[HSE06@PBE] SnSi2O6 (space group C222), +1.5% biaxial strain in the (100) plane: calculated energy band gap = 4.85 eV
[AM05] gamma′-Fe4C (space group Pm-3m), +0.8% uniaxial strain along [110]: magnetic moment per atom = 1.61 μB per atom
[AM05] ordered InAs₀.₇₅P₀.₂₅ (space group P4̄3m, cubic), +2.25% [001] uniaxial strain: strain energy per atom = 2.131 meV per atom, σ (uniaxial, tension positive) = 1.194 GPa
[HSE06@PBE] GeSi2O6 (space group C222), +1.5% uniaxial strain along [001]: calculated min. direct gap = 6.708 eV
[DFT-PBE] LaFeCrO₄ (space group R3m, rhombohedral), in the unit cell of LuFeCrO₄: average nearest-neighbor distance = 1.984 angstrom, avg. NN distance at the La site (6 neighbors) = 2.314 angstrom
[TPSS] MgGeN₂ (space group P3m1, trigonal), +3% [0001] uniaxial strain: average volume per atom = 12.3 Å³ per atom
[DFT-PBEsol] Ti4VN5 (space group Immm): density of states within about 0.2 eV of the Fermi energy = 0.502 states/eV per atom
[DFT-r2SCAN] double perovskite Sr₂VMoO₆ (remark: not the ground state; doubtful): average volume per atom = 11.9 Å³ per atom